Calculated properties

Y2TaNO8 in Cm; PBE; mean distance from the N site to its 6 nearest neighbours: 2.077 Å
TaNbAsN in Pc; PBE; mean distance from the N site to its 6 nearest neighbours: 2.428 Å